Calculated properties

Crystal & Symmetry & Functional & min. optical phonon freq. at Γ (imag. as negative) [cm⁻¹] \\
\hline
Li2ZnGeO4 & Pmn21 & MACE-MPA-0 (machine-learned potential) & 93.44 \\
Ag2In2Sn & P4/mbm & MACE-MPA-0 (machine-learned potential) & 31.52 \\
Cd$_3$MgSe$_3$Te & P3m1 & PBEsol & 25.17 \\
InN$_2$Sc & Pmma & MACE-MPA-0 (machine-learned potential) & 94.07 \\